Calculated properties

formula; space group; case; method; result
Zr2S(610) surface; Pnma, no. 62; -; r2SCAN+rVV10; specific surface energy 1.80 J m⁻²
TiV4MnRu2; P4/mmm; (104) surface; r2SCAN; E_vac − E_F 4.54 eV
Cu3Ir3S8(0001) surface; R-3m, no. 166; -; r2SCAN; molecular H2O adsorption energy (DFT, r2SCAN) -0.74 eV
Fe2NiPt2Al; P2/m; -; r2SCAN; E_f -0.46 eV/atom
Rh3Ir; P63/mmc; (0001) surface; r2SCAN; specific surface energy 2.25 J m⁻²
Cs6Hg3F2; P4/mbm, no. 127; -; HSE06; theoretical band gap 0.00 eV
Sc4O4(OH)2S; R-3m, no. 166; -; vdW-DF-cx; "volumetric mass density 3.59 g/cc; energy relative to competing phases 48 meV per atom"
Zr8O3N2; C2/m, no. 12; -; r2SCAN; "shear modulus μ 104 GPa; Young's modulus 262 GPa"
Y2ZrSi2; P4/mbm; interstitial N; r2SCAN; "binding energy E_b of one inserted N atom 3.54 eV; change in cell volume induced by one extra nitrogen atom -0.8 Å3; change in total magnetic moment of the cell on adding one N atom 0.00 μB"
HgTe4; P3_121, no. 152; -; r2SCAN+rVV10; V/N 32.7 Å³ per atom
Hf2Pd12Cu2I3; P-4m2, no. 115; -; r2SCAN+rVV10; net magnetic moment μ 0.00 μ_B/atom
Sr4Ca2Hf3O10S2; P2_1/c, no. 14; -; r2SCAN; "energy gain upon hole self-trapping 0.15 eV; position of the hole polaron level relative to the valence band edge 1.10 eV"